β-Ga2O3(100) slab in vacuum (6 cation layers, bulk space group C2/m), 12.2 × 3.0 × 5.8 Å cell setting, +2% equibiaxial strain, adsorbate-free; r2SCAN+rVV10 (remark: not checked against measurements); effective coordination number (ECN) in cation layer 1 from the surface, top and bottom averaged: 4.4; effective coordination number (ECN) in cation layer 2 from the surface, top and bottom averaged: 4.9; effective coordination number (ECN) in cation layer 3 from the surface, top and bottom averaged: 4.9
Ir in Fm-3m, unsupported (100) film with a thickness of 1.16 nm, made, 6 atomic layers thick, [001] transport direction, T = 300 K; DFT (r2SCAN) (remark: not checked against measurements); ballistic conductance per unit width at E − EF = -0.2 eV: 26.8 G₀/nm; ballistic conductance per unit width at E − EF = -0.1 eV: 26.4 G₀/nm; ballistic conductance per unit width at E − EF = +0.1 eV: 24.8 G₀/nm; ballistic conductance per unit width at E − EF = +0.2 eV: 24.5 G₀/nm
GaN, interstitial nickel (Ni_i), charge +2, spin 1, about C3v symmetry, nucleus: Ga with 4 N at 1.91 to 2.01 Å and 1 Ni at 2.63 Å, 2.63 Å from the atom with the most spin, mean of 3 alike; hybrid DFT (HSE06); site spin magnetisation (Voronoi-cell integration): -0.002 electrons; s contribution to the site's PAW-sphere spin magnetisation: -0.001 electrons; spin-up minus spin-down p occupation in the atom's PAW sphere: -0.001 electrons; d-orbital spin population in the atom's PAW sphere: 0.001 electrons
Σ5 (310)[001] symmetric tilt grain boundary in fluorite CoSi2; DFT (r2SCAN) (remark: not checked against measurements; may include another fault beside the boundary; a lower structure may exist); work of separation: 3.41 J/m2
interstitial N at an asymmetric Σ75 (3 -4 0)/(2 -11 10) GB in fcc Cu, 52.2°, MLFF-screened site, rank 30 out of 90 counting from the most stable, areal solute concentration 1.04 atoms/nm²; DFT (r2SCAN); closest N-Cu approach: 1.94 angstrom; net Bader charge of the N solute atom: -1.17 e; atomic volume of the N solute (Voronoi): 8.6 Å^3
bare C54-TiSi2(001) versus amorphous SiO2 with 4.1 OH per nm², initial uptake of HfCl4 after the inhibitor ethanol (100 Pa; a layer with a one-molecule gap in each cell wherever it stays), precursor at 10 Pa; transition-state theory on r2SCAN+rVV10 (no better than guessing on published processes) (remark: this method missed its lab check on sticking probabilities; first steps on ideal surfaces, not a film's selectivity; one patch of a glass that a learned potential made; the limits are for a further step that takes 1 s or no time; the slab has a lower form; this approach missed its lab check on selectivity; uptake on TiSi2(001) is rough); lower-bound log₁₀ uptake-rate ratio, TiSi2(001)/SiO2, at 150 °C: -4.4; lower-bound log₁₀ uptake-rate ratio, TiSi2(001)/SiO2, at 250 °C: -7.0; lower-bound log₁₀ uptake-rate ratio, TiSi2(001)/SiO2, at 350 °C: -8.6; upper limit of log10 of the uptake rate on TiSi2(001) over that on SiO2 at 150 °C: 0.0; upper limit of log10 of the uptake rate on TiSi2(001) over that on SiO2 at 250 °C: 0.0; upper limit of log10 of the uptake rate on TiSi2(001) over that on SiO2 at 350 °C: 0.0
tetragonal HfO2, interstitial tungsten (W_i); G₀W₀@r2SCAN + r2SCAN relaxation energies (remark: a lower state may be missing; spin-orbit coupling matters here, and is left out; less sure for a partly filled d or f shell; the host's gap may be too narrow; not converged with the cell's size; not checked against measurements); (+4/+2) charge transition level above the VBM: 3.35 eV
SiCl2I2/C54-TiSi2(131) (Si/Ti-terminated, axis convention a < b < c); rev-vdW-DF2 (remark: an adsorbate has partly split; some starts fell apart, so it may be short-lived); ZPE change on adsorption: -0.02 eV; q_Bader(ads): -1.02 e; change in work function due to adsorption of one adsorbate per 1.11 nm²: 0.47 eV; ω_max of the adsorbate (harmonic): 448 cm-1
substitutional gallium impurity on a host site 2.3 Å below the stepped (321) face of molybdenum; rev-vdW-DF2; signed vertical distance of Ga above the clean slab's top atoms: -2.36 angstrom; distance of Ga from the ideal lattice position: 0.04 angstrom; minimum Ga–Mo interatomic distance: 2.70 angstrom; Bader charge of the gallium atom: -0.06 e; largest atomic displacement in the host lattice: 0.19 angstrom
a free-standing (001) film of 6 cation layers cut from monoclinic (P21/c) ZrO2, in-plane lattice relaxed, with areas as cut, bare; r2SCAN on r2SCAN+rVV10 geometries (remark: not checked against measurements; the film left that phase as it relaxed, and what it became depends on the search); surface excess energy per unit area relative to the parent crystal, averaged over both sides: 1.115 J/m2; energy with respect to the bulk monoclinic (P21/c) phase: 311.4 meV per cation; unsigned vacuum potential jump ΔV_vac between opposite faces: 0.00 eV
bare W(110) surface, reaction BuPO3H2 → C4H10O3P* + H* (by C-H scission; BuPO3H2 = butylphosphonic acid), in-plane cell area 1.13 nm²; optB88-vdW//r2SCAN+rVV10 (remark: not checked against measurements); ΔEr for forming the adsorbed products from the non-interacting reactants, with the surface annealed: -2.15 eV
TiSi in Pnma, bound F–vacancy pair, with the vacancy on the Ti site,, F coordinated by 3 Ti and 3 Si, vacancy formation energy included, F from HF releasing H2, removed Ti referenced to elemental Ti; r2SCAN+rVV10 on rescaled r2SCAN geometries (remark: not checked against measurements); heat of solution without zero-point correction: 4.24 eV; solution energy including r2SCAN zero-point energy: 4.17 eV
glassy InGaZnO4, O atom (bonded to 2 In, 1 Ga and 1 Zn; 2.86 Å from the defect) at an O vacancy holding one H (charge -1; as H on metal; the missing O was bonded to 2 Ga and 1 Zn; nearest metals Ga at 1.9 Å, Zn at 2.1 Å, Ga at 2.7 Å, Ga at 3.1 Å and Zn at 3.4 Å); LAK on r2SCAN geometries (remark: such values missed their lab check; a learned potential made the glass; it may ionize in a larger cell; metals trap two of the electrons, and in HSE06 such forms are almost never as stable as charge +1); ¹⁷O NMR quadrupolar coupling parameter C_Q: 2.21 MHz
Si, nitrogen–nitrogen defect pair (NSi–NSi), charge 0, atom: Si with 1 N at 1.83 Å and 3 Si at 2.36 to 2.42 Å, 1.8 Å from the defect; PBEsol ΔSCF on r2SCAN geometries (remark: such values missed their lab check; one k-point can split like atoms by about 0.3 eV; the frozen core may make Si's shifts 10 to 20% too large; r2SCAN's shift here is over 25% off that measured for like bonds); Si 2p BE shift vs. pristine crystal: 0.82 eV
clean (100) surface of TiN, tricarbonyl(trimethylenemethane)ruthenium adsorbed on a full inhibitor layer of 1,2,4-triazole (bound by triazole → C2H2N3* + ½ H2; 5.6 per nm²), A = 1.78 nm², P = 10 Pa; transition-state theory on optB88-vdW//r2SCAN+rVV10 (remark: not checked against measurements; with estimated vibrations); base-10 logarithm of the equilibrium fractional coverage of the intact adsorbate at 250 °C, without reactions: -7.3
corundum (Al2O3), interstitial iridium (Ir_i), spin-polarized, total moment 0 μB at charge state +1 and 1 μB at charge state 0; DFT (r2SCAN) (remark: one charge is never the lowest (negative U)); ΔQ (+1/0): 4.72 amu^½ Å; largest single-atom relaxation between charge states +1 and 0: 0.29 angstrom
α-cristobalite SiO2(101) with 4.9 single silanols per nm², Si atom (in Cl4HOSi2; bonded to O, Cl and Si, and to O of the surface) of the adsorbed product of the step O-Si(SiCl3)Cl2* + H2O → O-Si(SiCl3)Cl(OH)* + HCl (earlier: Si2Cl6 binds at O-H and loses Cl as HCl; SiCl3 = trichlorosilyl), coverage 0.61 per nm²; PBEsol ΔSCF on r2SCAN+rVV10 geometries (remark: not checked against measurements; the product may have lower forms); ΔBE(Si 2p3/2) vs. Si bonded to 3 Cl and Si in Si2Cl6(g): -0.89 eV
O_i in a-In-Ga-O (In:Ga = 1:5), peroxide configuration when the defect charge is 0, one O coordinated to Ga at 1.93 and 2.01 Å, the other to Ga at 1.94 and 2.18 Å, Fermi energy at the conduction band edge, relative to ½O2; DD-PBE0 (remark: a learned potential made the glass; not checked against measurements, and a related check on crystals missed; one site in one model); charged-state formation energy (q = 0): 1.00 eV; charged-state formation energy (q = -2): -2.82 eV
ferroelectric t-PbTiO3(001) (P4mm) between (001)-oriented platinum plates with no voltage across them, 17 cation planes thick, ending in TiO2, fcc Pt strained to fit the film, abrupt single-domain model, with Sn in place of all the outermost cations at its top interface, polarized toward the top interface; r2SCAN+rVV10 (remark: the same calculation in HSE06 missed its lab check; carriers spilled into the film in r2SCAN+rVV10, so barriers and fields reflect a pinned band edge, not the interface); electron barrier height for polarization directed away from the interface: 1.25 eV; conduction-band offset from the electrode Fermi level (P toward the interface): 2.50 eV; Schottky barrier for holes ΦBp (P away from the contact): 0.84 eV; hole Schottky barrier height with polarization pointing toward the interface: -0.41 eV
In-Zn-O in the amorphous phase (In:Zn at. ratio 1:1), O atom (bonded to 1 In and 3 Zn; 3.23 Å from the defect) at an O vacancy (charge +2; the missing O was bonded to 1 In and 3 Zn; nearest metals Zn at 2.3 Å, Zn at 2.3 Å, Zn at 2.5 Å, In at 2.5 Å and Zn at 3.0 Å); LAK on r2SCAN geometries (remark: such values missed their lab check; a learned potential made the glass); ¹⁷O NMR quadrupolar coupling parameter C_Q: -2.47 MHz
ZrO2:Ca (Pca2₁, 3.12% cation-site substitution, 1.56% of O sites vacant for charge balance), biaxially strained (-2%) (111) film, single Zr31CaO63 SQS, coherent polarization reversal, O-crossing path through Pbcm (cation planes traversed); r2SCAN+rVV10; mean anion–cation relative displacement: 0.674 angstrom; effective charge of an anion over its travel: -2.00 e
reaction Ru(acac)(CO)* → Ru(CO)* + acac* on Al-terminated RuAl(100), acac: acetylacetonate; harmonic transition-state theory on optB88-vdW//rev-vdW-DF2 (remark: the same calculation in rev-vdW-DF2 missed its lab check on barriers); decadic logarithm of the forward rate coefficient in s⁻¹ at 200 °C: 10.3; decadic logarithm of the forward rate coefficient in s⁻¹ at 300 °C: 11.1; decadic logarithm of the forward rate coefficient in s⁻¹ at 400 °C: 11.6; log10(k_rev/s⁻¹) at 300 °C, per site at unit coverages: 13.1
C in Fd-3m, yttrium substitutional (YC); DD-RSH-CAM; minimum Y–C interatomic distance in charge state +2: 1.93 angstrom; off-center distance of the Y dopant, charge state +2: 0.35 angstrom; minimum Y–C interatomic distance in charge state +1: 1.89 angstrom; off-center distance of the Y dopant, charge state +1: 0.45 angstrom; minimum Y–C interatomic distance in charge state 0: 1.92 angstrom; off-center distance of the Y dopant, charge state 0: 0.33 angstrom
OH-covered Cu2O(100) (5.6 bridging OH per nm²), a model for native Cu oxide, reaction O-H* + RuO4 → O-RuO3(OH)*, in-plane cell area 1.43 nm²; rev-vdW-DF2//r2SCAN+rVV10 (remark: r2SCAN+rVV10 missed its lab check on barriers; a lower path may exist; a structure isn't fully relaxed; its electronic state is in doubt; the path was followed in a higher electronic state); energy of the transition state with respect to the separated reactants: -0.56 eV